Calculated properties

baddeleyite (zirconia), pair made of Nb replacing Zr and Y replacing Zr, charge -1, spin 1/2, about C1 symmetry, nucleus: Y with 7 O at 2.18 to 2.37 Å, part of the defect, 3.33 Å from the atom with the most spin by hybrid DFT (HSE06) (remark: hardly checked against measurements for such a metal; the isotropic part lacks core polarization) → smallest-magnitude principal component of A(⁸⁹Y) -1.37 MHz, yttrium-89 principal hyperfine coupling of intermediate magnitude -1.48 MHz, yttrium-89 principal hyperfine coupling of greatest magnitude -1.94 MHz